Simulation summary

r2SCAN meta-GGA gives MgInGa (space group Amm2) a ⟨q_Bader⟩(Mg) of 1.49 e, a ⟨q_Bader⟩(In) of -0.69 e and a ⟨q_Bader⟩(Ga) of -0.81 e. r2SCAN meta-GGA gives Pt2RhSb (space group Cmmm) an average Bader volume per Pt atom of 17.6 Å³, an average Bader volume per Rh atom of 15.0 Å³ and an average Bader volume per Sb atom of 15.3 Å³. HSE06 hybrid DFT gives CaPtP2 (space group P2/m) a computed energy gap of 0.00 eV. r2SCAN meta-GGA gives the 119Sn Mössbauer resonance in Ba2Au4Sn3Sb (space group P-4m2) an average Mössbauer isomer shift (IS) referenced to CaSnO3 or SnO2 of 2.11 mm/s.